r²SCAN+rVV10 run on Bi2O2Se [P-3m1, No. 164] finished: net moment = 0.0 μB/atom
r²SCAN run on Li2CaThSe4 [Pm, No. 6] finished: net moment = 0.0 μB/atom